Simulation summary

- amorphous SiO2 with 4.1 Si-CH3 per nm², band of the rock of CH3 bonded to Si (mixed with the motion of the slab's own bonds; the higher in wavenumber of 2 such; 10 modes per cell), A_cell = 1.5 nm²: PBEsol (remark: not checked against measurements; one small patch, and a learned potential made the glass; less sure, as it couples to atoms that were held; rough, from few k-points) sum of the two in-plane components of the infrared intensity per cell 1100 km/mol
- rearranged OH-bearing amorphous InGaZnO4 surface at an adsorbed HCl coverage of 6.9 nm⁻², removal of one surface atom as GaCl3(g), A = 1.16 nm² per surface cell: RPBE//r2SCAN+rVV10 (remark: not checked against measurements; a rebuilt layer, which a real surface needn't reach; an upper bound; one patch of a glass that a learned potential made) E_removal (easiest site found, any ligands from the surface) 1.83 eV
- zinc-blende carborundum, Mo substituting for Si (Mo_Si), spin state with total moment 0 μB for defect charge +2 and 1 μB for defect charge +1: DD-r2SCAN (remark: from an extrapolated curve; such barriers missed their lab check, and real ones can be far lower) classical electron capture barrier at charge +2 from the configuration coordinate diagram 1.81 eV
- V_O in a-In-Y-O (In:Y = 5:1), mean over sites, Fermi level at the conduction band minimum, against ½O2: r2SCAN (remark: a learned potential made the glass; not checked against measurements) ΔEf (charge +2) 2.80 eV
- amorphous ternary oxide containing indium and zinc in a mole ratio of 1 to 1, O atom (bonded to 3 In and 1 Zn; 2.81 Å from the defect) at an O vacancy holding one H (charge +1; as H on metal; the missing O was bonded to 1 In and 3 Zn; nearest metals In at 1.8 Å, Zn at 2.1 Å, Zn at 2.3 Å, Zn at 3.1 Å and Zn at 3.3 Å): LAK on r2SCAN geometries (remark: such values missed their lab check; a learned potential made the glass; includes a lasting rearrangement of the glass) ¹⁷O quadrupolar coupling constant C_Q 2.37 MHz
- gallium mononitride (GaN), vacancy–Cd defect pair (V_Ga–Cd_Ga), spin state with total moment 2 μB for defect charge +2 and 1 μB for defect charge +1: HISS (remark: the same atoms are lower as another defect; from an extrapolated curve; such barriers missed their lab check, and real ones can be far lower) classical electron capture barrier at charge +2 from the configuration coordinate diagram 1.73 eV
- H-modified W(110) (21.2 H nm⁻² added to the bare surface), recoil ejection of H from the surface, outermost H atom with 2 H-W bonds to the surface, recoil along the outward surface normal, 0.85 nm² cell, 0 K: r2SCAN molecular dynamics (remark: this method missed its lab check on differences between elements' cohesive energies; from the kinematics of one elastic head-on hit from behind, so not a sputtering threshold) He ion energy required to give the threshold recoil in a head-on elastic collision 4.52 eV, Ne ion energy required to give the threshold recoil in a head-on elastic collision 16.0 eV, Ar ion energy required to give the threshold recoil in a head-on elastic collision 30.3 eV, Kr ion energy required to give the threshold recoil in a head-on elastic collision 61.9 eV, Xe ion energy required to give the threshold recoil in a head-on elastic collision 96.1 eV, knock-on threshold (incident electron energy) 1.34 keV
- dizinc stannate (Zn2SnO4) [#91], Ga substituting for Sn (Ga_Sn): r2SCAN unpaired-spin count for q = +1 0.0, unpaired-spin count for q = 0 1, unpaired-spin count for q = -1 0.0, m_loc(Ga), q = 0, PAW-sphere projection -0.01 μ_B
- hafnium zirconate (HfZrO4) [#7], Ti–F defect pair (Ti_Hf–F_O), chemically ordered alloy, most stable configuration at every charge state: DD-r2SCAN (remark: not checked against measurements) ΔV_rel (q = -1, EF = EV) 2.8 Å^3, relaxation volume at charge -1, Fermi level at the bottom of the conduction band 0.6 Å^3
- hydroxyl-covered monoclinic HfO2(-111) with OH densities of 2.3 nm⁻² (terminal) and 2.3 nm⁻² (bridging), surface O atom (bonded to Hf, and to Co of the adsorbate; accepting an H bond from O; 0.1 Å below the adsorbate-free surface's top heavy atom) beside the adsorbed product of the step O-H* + CoCp2 → O-Co(C5H5)* + CpH, adsorbate coverage of 0.76 per nm²: r2SCAN ΔSCF on r2SCAN+rVV10 geometries (remark: its lab check passed, but had no case like this; the product may have lower forms) O 1s XPS shift due to initial-state effects, measured from the substrate's own peak -0.92 eV
- monoclinic zirconium(IV) oxide, As substituting for O (As_O), O site with 3 Zr ligands, mean bond length 2.09 Å, net spin moment 0 μB when the charge is +3 and 1 μB when it is +2, metastable geometry at charge +3: DD-r2SCAN (remark: it has rearranged away from the named sites; one charge is never the lowest (negative U); other motions may carry the capture; the host also self-traps holes; such barriers missed their lab check, and real ones can be far lower) Marcus barrier for hole capture in charge state +2 0.42 eV
- vacant O site near the interface of (001)-oriented monoclinic ZrO2 on amorphous SiO2, 6.2 Å deep in the a-SiO2 layer measured from interface 2, bonded to 2 Si: HISS (remark: one site in one model; a metastable level in HSE06; includes a wider rearrangement of the stack; the same calculation in HSE06 missed its lab check) defect level (+1/0) measured from the valence band edge of monoclinic ZrO2 2.90 eV
- boron nitride (BN) [#216], Mg–C defect pair (Mg_B–C_N), charge -1, spin 1/2, about C3v symmetry, nucleus: N with 4 B at 1.55 to 1.58 Å, 2.6 Å from the atom with the most spin, mean of 6 alike: PBEsol on HSE06 geometries ¹⁴N Fermi contact hyperfine constant 0.95 MHz, nitrogen-14 anisotropic hyperfine parameter (A∥ − a)/2 0.39 MHz, Voronoi spin population of the atom 0.004 electrons
- gaseous S(OiPr)2⁻, doublet, anion of: diisopropoxosulfur: ωB97X-D3(BJ) S Hirshfeld charge -0.14 e, Hirshfeld charge on each isopropoxo ligand -0.43 e, S Hirshfeld spin population 0.63, Hirshfeld spin population on each isopropoxo ligand 0.18
- bare Mo(110), band of the symmetric C-H stretch of CH3 bonded to Al (one mode per cell) at the reacting site after the step AlMe3 → AlMe2* + Me*, 1.1 nm² cell: PBEsol (remark: such values missed their lab check in r2SCAN+rVV10; the product may have lower forms) band position (harmonic approximation) 2937 1/cm
- reaction Ru(acac)2(CO)2* + O* → Ru(CH3C(O)CHC(CH2)O)(acac)(CO)2* + OH* on Ru(10-15) precovered with 5.9 O per nm², 1.69 nm² cell, acac: acetylacetonate: r2SCAN+rVV10//rev-vdW-DF2 (remark: the same calculation in rev-vdW-DF2 missed its lab check on clean surfaces' barriers; the layer rearranges into a higher form than its reference, and a lower one may exist; the search may have missed a lower arrangement of the layer) barrier height from the separately adsorbed reactants 1.57 eV
- interstitial H near the interface of Al2O3 on As-terminated GaAs(001), 7.3 Å into the GaAs from interface 2, the lower As-terminated (001) face of GaAs against Al2O3, bonded to 1 As + 1 Ga at charge +1, bonded to 1 Ga at charge -1: HISS (remark: one site in one model; a metastable level in HSE06; the same calculation in HSE06 missed its lab check) +1/0 trap level above the GaAs valence band edge 1.33 eV
- Pt3Ti [#221], cleavage fracture on (111) planes, L1₂ structure, cleaved between planes 2.26 Å apart, both faces terminated by mixed Pt–Ti layers: PBEsol on rescaled r2SCAN geometries (remark: not checked against measurements) relaxed work of separation W_sep in the 1×1 surface cell (both surfaces combined) 3.96 J m-2, ideal work of separation W_sep to create two unrelaxed surfaces 4.24 J m-2, σ_max of the rigid traction–separation curve (estimated at the r²SCAN peak position) 32.5 GPa
- near-interface H-decorated P_Si defect in the polar-face SiO2/4H-SiC stack, depth 0.8 Å in the 4H-SiC, SiO2 on Si-face (0001), interface 1: TASK (remark: one site in one model; the same calculation in HSE06 missed its lab check) thermodynamic charge-state transition energy (+2/+1) measured from the valence band top of 4H-SiC 0.45 eV
- α-Al2O3 [R-3c], C on O's site, net spin 0 μB at charge +2 and 1 μB at charge +1: HSE06 + one-dimensional multiphonon theory (remark: it has rearranged away from the named sites; a lower electronic state was found; one charge is never the lowest (negative U); the carrier changes its orbital on the way; depends on where the coupling is taken; such values missed their lab check badly, and real capture can be far faster) hole trapping cross-section at 300 K, direct multiphonon mechanism, trap charge +1 before capture 4.5e-21 cm², hole trapping cross-section at 150 K, direct multiphonon mechanism, trap charge +1 before capture 4.4e-22 cm², hole trapping cross-section at 450 K, direct multiphonon mechanism, trap charge +1 before capture 1.6e-20 cm², direct multiphonon rate coefficient for hole capture at T = 300 K into the defect with initial charge q = +1 3.5e-14 cm³/s, activation energy of the hole capture cross section near 300 K for charge state +1 0.08 eV
- the aqueous cleavage of the Si-Si bond of Si(SiH3)(OH)2-SiH3 (a cluster model of silicon) by OH⁻, 1 further explicit water, etchant at 1 mol/L, associative path: ωB97M-V/C-PCM//B3LYP-D4 (remark: this method missed its lab check; with so few waters the barrier may be far off) Gibbs energy of activation at 25 °C taken as the largest increase from the reactants or any preceding minimum 39.5 kJ/mol, log10(k_Eyring/s⁻¹) per bond at 25 °C with 1 mol/L etchant 5.9
- perovskite CaTiO3 where K substitutes for 1 Ca and Nb substitutes for 1 Ti, per 8 formula units, SG P1, 1 SQS cell, unstressed: r2SCAN+rVV10 (remark: not checked against measurements) normalised weight w_O at the valence band edge 0.96, Ti-projected weight of the conduction band edge 0.85, Nb-projected weight of the conduction band edge 0.08
- amorphous ternary oxide containing indium and gallium in a mole ratio of 1 to 5, O atom (of a hydroxyl; neighbours Ga at 2.19 Å (which has 6 O), In at 2.25 Å (5 O), In at 2.31 Å (6 O); H at 0.971 Å; 0.97 Å from the defect) at interstitial H (charge +1; as a hydroxyl; nearest metals Ga at 2.5 Å, In at 2.6 Å, Ga at 2.6 Å, In at 2.6 Å and Ga at 2.7 Å): r2SCAN (remark: not checked against measurements; a learned potential made the glass; without the cell's charged background, about 0.2 eV higher per unit of positive charge; with the core hole its sign may differ) O 1s binding energy shift in the initial-state approximation, relative to the O mean in the pristine film 1.03 eV, initial-state O 1s core-level binding energy shift relative to the same atom in the defect-free structure 1.68 eV
- diamond (Fd-3m) with 1.56% of the C atoms replaced by Ge (2.8×10²¹ cm⁻³), periodic charge-neutral doping, pristine r2SCAN lattice constants, SOC not included: r2SCAN (remark: not checked against measurements) change in energy with doping of the lowest level arising from valence band edge splitting -1.711 eV, VBM spectral weight (lowest split component) 8 %, valence band edge shift due to doping (second split component from the bottom) 0.208 eV, SW of the 2nd-lowest VBM sublevel 89 %